Simulation summary

Q: What does DFT-r2SCAN give for Au3CuBa2P8 in C2, monoclinic (remark: doubtful)?
A: The mean electron effective mass is 0.30 electron masses.